First-principles data

amorphous SiO2 with 4.1 OH per nm², etch step (*O)Si(OH)3 + H2O(g) → *OH + Si(OH)4(g) (H2O breaking the last Si-O back bond; once the site has reacted with 2 H2O), at the Si that starts bonded to O at 1.61, O at 1.61, O at 1.63 and O at 1.65 Å, whose 1.63 Å bond breaks, 1.45 nm² cell by HSE06-D3(BJ)//r2SCAN+rVV10 (remark: not checked against measurements; a better way to the gas may need less; one patch of a glass that a learned potential made; one site of one small amorphous model; the surface is metastable, as it has a lower form) → energy required to desorb the volatile reaction product 1.42 eV
bixbyite In2O3 [Ia-3], H-N pair (H_i–N_O), +1 charge state, S = 1/2, symmetry close to C1 by DD-PBE0 on HSE06 geometries (remark: this charge is never the stable one) → total hydrogen spin population 0.00 electrons, total indium spin population -0.01 electrons, total nitrogen spin population 0.84 electrons, total oxygen spin population 0.16 electrons
Cu [Fm-3m], Mn on Cu's site at the intrinsic stacking fault on (111) by r2SCAN → QTAIM charge of Mn in the site adjacent to the fault plane 0.70 e, distance between manganese and its closest atom, for Mn on the site nearest the fault plane 2.556 Å, Bader charge of Mn far from the fault 0.70 e, nearest-neighbor distance of Mn far from the fault 2.554 Å, ΔV_rel at a site remote from the fault plane 3.5 Å3
thermal ALD of Ru on Ru(10-15) from Ru(Me-amd)2(CO)2, then H2O, doses: 10 Pa for 2 s then 100 Pa for 10 s, with 5 s purges, Me-amd: N,N'-dimethylacetamidinate by a mean-field microkinetic model on rev-vdW-DF2 (worse than guessing on published processes) (remark: this model missed its lab check; every site acts as a step edge in the model; the precursor already loosens a ligand as it lands; the model has no sink for the precursor's carbon, so any that stays limits growth; by-products leave only because the model's crowding weakens their binding; self-limited growth; growth that counts as self-limited may still rise with the dose) → net growth per cycle (GPC) of Ru at 200 °C 6.0 atoms/nm², net growth per cycle (GPC) of Ru at 300 °C 13 atoms/nm², net growth per cycle (GPC) of Ru at 400 °C 12 atoms/nm²
amorphous InGaZnO4 of low density (5.24 g/cm³), Zn atom (bonded to 4 O at 1.91 to 2.22 Å), defect-free, quenched sample 3 by r2SCAN (remark: such values missed their lab check; a learned potential made the glass; the sign means little, as η is near 1) → ⁶⁷Zn quadrupolar coupling constant C_Q 31.5 MHz, asymmetry parameter η of the electric field gradient tensor 0.92
Mg-Ti co-doped h-BN-like GaN (16.7% Mg, 16.7% Ti of cation sites), constrained to be planar, σ = 0, single SQS configuration, Ga32Mg8Ti8N48 by LDA (remark: not checked against measurements) → energy above the wurtzite phase 233.0 meV per formula unit
the aqueous cleavage of the Si-O bond of Si(OH)-O at a corner of the prism Si6O9, on the edge between its two triangles, whose other corners bear H (a cluster model of SiO2) by HF, 3 further explicit waters, etchant at 1 mol/L, an alternative to the lowest path found, associative path by ωB97M-V/SMD//B3LYP-D4 (remark: this method missed its lab check) → ΔG‡ at 25 °C (maximum rise in G from the reactants or any prior minimum) 60.5 kJ mol⁻¹
decomposition of chemisorbed or physisorbed AlClI to surface-bound AlCl and I on Al/Ir-terminated IrAl(110) by optB88-vdW//rev-vdW-DF2 (remark: the same calculation in rev-vdW-DF2 missed its lab check; DFT didn't follow the whole path) → activation barrier relative to the adsorbed reactant 0.18 eV
gaseous ReCl by PBE0-D3(BJ) (remark: a ground state's spin is unsure) → dipole moment 2.43 D, HOMO eigenvalue -5.49 eV, computed ε_LUMO − ε_HOMO 2.19 eV, ZPE 2.5 kJ mol⁻¹, absolute entropy at 298 K (standard state) 264 J/(mol K), harmonic IR peak position of the most intense band 424 cm^-1
gaseous ScFCl2, name: dichlorofluoroscandium by PBE0-D3(BJ)//ωB97X-D3(BJ) (remark: not checked against measurements) → ionization energy without geometry relaxation 11.41 eV, AIE 10.72 eV, vertical electron affinity (VEA) 1.39 eV, EA_ad 1.58 eV, VDE of the anion 1.88 eV
the reaction Rh(acac)(CO)2(g) + 49/4 O3(g) → Rh(s) + 7 CO2(g) + 5/4 H2(g) + 49/4 O2(g) + 9/4 H2O(g), acac: acetylacetonate by ωB97M(2) with measured sublimation enthalpies (remark: the same calculation in ωB97M-V missed its lab check) → ΔH_rxn(298 K) -49.53 eV
4H-SiC [P63mc], silicon–carbon divacancy (VSi–VC), 4H polytype, charge 0, spin 1, on the hexagonal site of Si and the quasi-cubic site of C, about Cs symmetry, nucleus: Si with 4 C at 1.83 to 1.91 Å, 1.83 Å from the atom with the most spin, mean of 2 alike, the highest in isotropic coupling's size of 3 such by HSE06 (remark: the ground state is unsure; the isotropic part lacks core polarization) → isotropic hyperfine constant a(²⁹Si) 12.5 MHz, A_dip(²⁹Si) (A∥ = A_iso + 2A_dip) -0.32 MHz